Computed values

Crystal & Space group & Theory & Remark & Result \\
\hline
BeO(11$\bar{2}$0)/TeO$_2$(101) interface & - & r2SCAN+rVV10 & - & ideal work of separation (W$_{sep}$) 0.743 J m⁻²; shortest interatomic distance across the interface 1.65 Å; interfacial dipole 1.24 eV \\
monoclinic Zr$_3$TiN & C2/m & r²SCAN & the magnetic order is undecided & magnetic moment per atom 0.00 μ_B/atom \\
BaTe(100)/NaAlF$_4$(010) interface & - & r2SCAN+rVV10 with HSE06 band edges & - & E$_v$(BaTe) - E$_v$(NaAlF$_4$) 6.13 eV; E$_c$(BaTe) - E$_c$(NaAlF$_4$) -1.12 eV \\
monolayer InSe on 1T-TaSe2 & - & r2SCAN+rVV10 with HSE06 band edges & this method failed a lab check: a barrier's change between two contacts, against spectra & n-type Schottky barrier height 0.760 eV; p-type Schottky barrier height 1.65 eV \\
TaSi$_2$(10$\bar{1}$0)/LaVO$_4$(001) contact & - & r2SCAN+rVV10 with HSE06 band edges & this method failed a lab check: a barrier's change between two metals on one substrate & n-type Schottky barrier height 0.667 eV; p-type Schottky barrier height 4.45 eV \\
FePt(100)/SrTa$_2$O$_6$(100) interface & - & r2SCAN+rVV10 & - & shortest interatomic distance across the interface 2.12 Å; interfacial dipole 0.812 eV \\
CuPd(110)/orthorhombic perovskite-type NaTaO$_3$(001) & - & r2SCAN+rVV10 with HSE06 band edges & - & n-type Schottky barrier height 0.586 eV \\
TiO$_2$(100) (P4$_2$/mnm)/PbTe(100) interface & - & r2SCAN+rVV10 with HSE06 band edges & - & E$_v$(TiO$_2$) - E$_v$(PbTe) -3.14 eV; E$_c$(TiO$_2$) - E$_c$(PbTe) -0.152 eV \\